Calculated properties

Calculations on Sn substituting for Sc in Sc2O2S in P63/mmc (1 in 12) with HSE (remark: doubtful) yield a net spin magnetisation per cell of 0.500 μ_B and a max. atomic spin moment m$_{s}$ of 0.187 μ_B.
With GGA-PBE, we obtain for a substitutional manganese impurity at the zinc site in CdZnO$_{2}$ in Cm (under +3% of biaxial strain in the (10-10) plane (on the ordered crystal's own axes), 11.1% Mn) (remark: doubtful: the moment doesn't fit the electron count, so bands are partly filled on this k-mesh) a net spin magnetisation per cell of 4.778 μ_B and a max. atomic spin moment m$_{s}$ of 3.631 μ_B.
With revPBE+D3(BJ), we obtain for a substitutional silver impurity at the germanium site in GeO$_{2}$ in I4$_{1}$/amd (1 in 10) a net spin magnetisation per cell of 1 μ_B and a max. atomic spin moment m$_{s}$ of 0.315 μ_B.
With GGA-PBE, we obtain for neutral aluminum on the arsenic site (next to 2 Al and 2 In) in InAl$_{3}$As$_{4}$ in P-4m2 (32-atom cell) (remark: doubtful: the moment doesn't fit the electron count, so bands are partly filled on this k-mesh) a net spin magnetisation per cell of 0.570 μ_B and a max. atomic spin moment m$_{s}$ of 0.038 μ_B.
Calculations on a neutral interstitial hydrogen atom in WMo$_{3}$Se$_{5}$Te$_{3}$ in P3m1 (36-atom cell) with vdW-DF-C09 (remark: doubtful) yield a net spin magnetisation per cell of 0.210 μ_B and a max. atomic spin moment m$_{s}$ of 0.056 μ_B.
With GGA-PBE, we obtain for a neutral vacancy on the silicon sublattice (site 2 of 2) in GeSi$_{5}$N$_{8}$ in I-4 (28-atom cell) a net spin magnetisation per cell of 4 μ_B and a max. atomic spin moment m$_{s}$ of 0.231 μ_B.
With LDA, we obtain for a neutral vacancy on the selenium sublattice (site 2 of 2) in Mo$_{2}$S$_{2}$TeSe in P3m1 (36-atom cell) a net spin magnetisation per cell of 0.000 μ_B and a max. atomic spin moment m$_{s}$ of 0.000 μ_B.
With AM05, we obtain for neutral aluminum on the antimony site in AlSb in P3m1 (under +1% of biaxial strain in the (0001) plane, 36-atom cell) (remark: doubtful) a net spin magnetisation per cell of 0.000 μ_B.
With GGA-PBE, we obtain for a substitutional antimony impurity at the sulfur site in sulvanite-type Cu$_{3}$TaS$_{4}$ in P-43m (1 in 16) (remark: doubtful) a net spin magnetisation per cell of 0.248 μ_B and a max. atomic spin moment m$_{s}$ of 0.031 μ_B.
Calculations on a neutral vacancy on the nitrogen sublattice in zinc blende GaN in F-43m (32-atom cell) with GGA-PBEsol (remark: doubtful) yield a net spin magnetisation per cell of 0.400 μ_B and a max. atomic spin moment m$_{s}$ of 0.027 μ_B.
Calculations on a substitutional carbon impurity at the nitrogen site (3-fold site) in MgSiN$_{2}$ in P3m1 (1 in 18) with r2SCAN+D3(BJ) (remark: doubtful: the moment doesn't fit the electron count, so bands are partly filled on this k-mesh) yield a net spin magnetisation per cell of 0.790 μ_B and a max. atomic spin moment m$_{s}$ of 0.084 μ_B.
Calculations on Au substituting for Cd in cubic perovskite CsCdBr3 in Pm-3m (25% Au) with r2SCAN+rVV10 yield a net spin magnetisation per cell of 1 μ_B and a max. atomic spin moment m$_{s}$ of 0.357 μ_B.
With HSEsol, we obtain for a substitutional cadmium impurity at the indium site in InGaAlAs$_{3}$ in Pmm2 (1 in 4) (remark: doubtful) a net spin magnetisation per cell of 0.000 μ_B and a max. atomic spin moment m$_{s}$ of 0.000 μ_B.
Calculations on a neutral vacancy on the phosphorus sublattice in α-Sr$_{3}$P$_{2}$O$_{8}$ (52-atom cell) with GGA-PBE yield a net spin magnetisation per cell of 1 μ_B and a max. atomic spin moment m$_{s}$ of 0.387 μ_B.
Calculations on a substitutional sulfur impurity at the bromine site in SiPBr in Ima2 (1 in 10) with LDA yield a net spin magnetisation per cell of 1 μ_B and a max. atomic spin moment m$_{s}$ of 0.461 μ_B.
Calculations on a neutral vacancy on the gallium sublattice in 3C-GaP (32-atom cell) with LAK (remark: doubtful: the moment doesn't fit the electron count, so bands are partly filled on this k-mesh) yield a net spin magnetisation per cell of 1.889 μ_B and a max. atomic spin moment m$_{s}$ of 0.193 μ_B.
Calculations on neutral arsenic on the cadmium site in CdAs$_{2}$ in I4$_{1}$22 (24-atom cell) with GGA-PBEsol (remark: doubtful: the moment doesn't fit the electron count, so bands are partly filled on this k-mesh) yield a net spin magnetisation per cell of 0.505 μ_B and a max. atomic spin moment m$_{s}$ of 0.103 μ_B.
Calculations on a substitutional selenium impurity at the chlorine site in Ba$_{2}$F$_{2}$BrCl in P4mm (1 in 4) with r²SCAN yield a net spin magnetisation per cell of 1 μ_B and a max. atomic spin moment m$_{s}$ of 0.503 μ_B.
Calculations on a neutral vacancy on the germanium sublattice in SnGeO$_{4}$ in Pmn2$_{1}$ (24-atom cell) with GGA-PBE yield a net spin magnetisation per cell of 3.998 μ_B and a max. atomic spin moment m$_{s}$ of 0.728 μ_B.
Calculations on a neutral C interstitial in SnSi5C6 in P3m1 (36-atom cell) with GGA-PBE yield a net spin magnetisation per cell of 1.995 μ_B and a max. atomic spin moment m$_{s}$ of 0.370 μ_B.
Calculations on substitutional phosphorus in a sheet of C (12.5% P) with revTPSS yield a net spin magnetisation per cell of 1 μ_B and a max. atomic spin moment m$_{s}$ of 0.180 μ_B.
Calculations on a neutral vacancy on the phosphorus sublattice (site 4 of 6) in Ga$_{2}$AlP$_{3}$ in P3m1 (36-atom cell) with GGA-PBE (remark: doubtful) yield a net spin magnetisation per cell of 0.249 μ_B and a max. atomic spin moment m$_{s}$ of 0.030 μ_B.
Calculations on a substitutional nitrogen impurity at the oxygen site (3-fold site) in ferroelectric orthorhombic ZrO$_{2}$ (12.5% N) with MS2 yield a net spin magnetisation per cell of 1 μ_B and a max. atomic spin moment m$_{s}$ of 0.539 μ_B.
With GGA-PBE, we obtain for a neutral vacancy on the tin sublattice (site 1 of 3) in Sn$_{3}$GeO$_{8}$ in Pmmm (24-atom cell) a net spin magnetisation per cell of 3.965 μ_B and a max. atomic spin moment m$_{s}$ of 0.484 μ_B.
With GGA-PBEsol, we obtain for neutral cobalt on the aluminum site (next to 6 Al and 8 Cu) in CoCu$_{2}$Al$_{3}$ in P4/mmm (24-atom cell) (remark: doubtful) a net spin magnetisation per cell of 2.149 μ_B and a max. atomic spin moment m$_{s}$ of 0.740 μ_B.
Calculations on Ag substituting for Mg in MgCr2O4 in I41/amd (1 in 4) with GGA-PBEsol (remark: doubtful) yield a net spin magnetisation per cell of 0.000 μ_B and a max. atomic spin moment m$_{s}$ of 2.640 μ_B.
Calculations on Zr substituting for Ta in Ta2O5 in Cmmm (25% Zr) with LDA (remark: doubtful) yield a net spin magnetisation per cell of 0.100 μ_B and a max. atomic spin moment m$_{s}$ of 0.024 μ_B.
With rVV10, we obtain for neutral aluminum on the phosphorus site (next to 3 Al and 1 In) in InAlPAs in P3m1 (36-atom cell) (remark: doubtful: the moment doesn't fit the electron count, so bands are partly filled on this k-mesh) a net spin magnetisation per cell of 1.635 μ_B and a max. atomic spin moment m$_{s}$ of 0.123 μ_B.
With GGA-PBE, we obtain for a substitutional selenium impurity at the chlorine site in LiCl in Immm (under +1.6% of biaxial strain in the (110) plane, 1 in 16) a net spin magnetisation per cell of 1 μ_B and a max. atomic spin moment m$_{s}$ of 0.843 μ_B.
With LDA, we obtain for a neutral vacancy on the boron sublattice in SbBN$_{2}$ in P-3m1 (32-atom cell) (remark: doubtful: the moment doesn't fit the electron count, so bands are partly filled on this k-mesh) a net spin magnetisation per cell of 1.326 μ_B and a max. atomic spin moment m$_{s}$ of 0.475 μ_B.
With rev-vdW-DF2, we obtain for P substituting for Se in SiSe2 in C2/c (1 in 24) a net spin magnetisation per cell of 1 μ_B and a max. atomic spin moment m$_{s}$ of 0.281 μ_B.
Calculations on As substituting for Se (site 3 of 5) in WMo3S3Se5 in P3m1 (20% As) with SCAN (remark: doubtful) yield a net spin magnetisation per cell of 0.455 μ_B and a max. atomic spin moment m$_{s}$ of 0.204 μ_B.